Calculated properties

Q: What does HSE06 on r2SCAN geometries give for an In atom (bonded to 4 O at 2.03 to 2.10 Å) in low-density amorphous InGaZnO₄ (5.53 g/cm³) (undefected host, quenched structure no. 6) (remark: such values missed their lab check, which had only other elements; a learned potential made the glass; the sign means little, as η is near 1)?
A: The ¹¹⁵In quadrupolar coupling constant C_Q is -136 MHz.